Computed values

When H atom transfer from adsorbed CH3CHCH to the Si-terminated CoSi2(111) surface, leaving CH3CCH* is calculated with harmonic transition-state theory on r²SCAN+rVV10//rev-vdW-DF2 (remark: the same calculation in rev-vdW-DF2 missed its lab check on barriers), the 200 °C forward rate constant, log10(k/s⁻¹) is 4.7, the 300 °C forward rate constant, log10(k/s⁻¹) is 6.2, the 400 °C forward rate constant, log10(k/s⁻¹) is 7.2 and the 300 °C reverse rate constant per site at unit coverages, log10(k/s⁻¹) is 3.8.

When adsorbed HCl on Al-terminated RuAl(100) is calculated with RPBE//rev-vdW-DF2 (remark: the same calculation in rev-vdW-DF2 missed its lab check), the binding energy to the surface (negative if bound) is -0.05 eV.